Calculated properties

MgTaPt<sub>2</sub> in Pmm2, No. 25 by r²SCAN => resistivity at 300 K 25.6 μΩ cm